{"formula": "W (110), bare", "case": "reaction HfCp2Me2 → Hf(C5H5)2Me* + Me* (HfCp2Me2 = bis(cyclopentadienyl)dimethylhafnium), in-plane cell area 1.13 nm², pressure of the gas 10 Pa", "xc": "transition-state theory on optB88-vdW//r2SCAN+rVV10", "remark": "r2SCAN+rVV10 missed its lab check on sticking probabilities", "log10(k_rev/s⁻¹) at 250 °C": 4.6}
{"formula": "conversion of adsorbed CCH₂CH₂CCCH₂CHC and adsorbed oxygen into adsorbed CCH₂CH₂CCCHCHC and adsorbed OH on Ru(0001)", "xc": "harmonic transition-state theory on optB88-vdW//rev-vdW-DF2", "remark": "the same calculation in rev-vdW-DF2 missed its lab check on barriers", "log₁₀(k1/s⁻¹), forward step, per site with θ = 1 for each adsorbed reactant, T = 200 °C": -2.9, "log₁₀(k1/s⁻¹), forward step, per site with θ = 1 for each adsorbed reactant, T = 300 °C": -0.2, "log₁₀(k1/s⁻¹), forward step, per site with θ = 1 for each adsorbed reactant, T = 400 °C": 1.8, "log10 of the site-normalized backward rate constant in s⁻¹ at unit coverages, 300 °C": 4.4}
{"formula": "gaseous InMe2(CH2SiMe3)", "case": "name: dimethyl(trimethylsilylmethyl)indium", "xc": "ωB97M-V//ωB97X-D3(BJ)", "remark": "not checked against measurements", "ionisation energy (vertical) [eV]": 8.57, "adiabatic IE [eV]": 7.71, "adiabatic electron affinity [eV]": 0.41, "vertical detachment energy of the anion [eV]": 1.13}
{"formula": "hydroxylated α-cristobalite SiO₂(101) with 4.9 single silanols per nm²", "case": "reaction O-H* + O-BCl2* → (O)2BCl* + HCl (later ligand exchange; following O-H* + BCl3 → O-BCl2* + HCl; the grafted B is bonded to one O of the surface), A = 1.63 nm² per surface cell", "xc": "rev-vdW-DF2//r2SCAN+rVV10", "remark": "r2SCAN+rVV10 missed its lab check on barriers", "activation energy barrier (Ea) [eV]": 0.74, "activation energy of the reverse reaction starting from the adsorbed products [eV]": 0.64}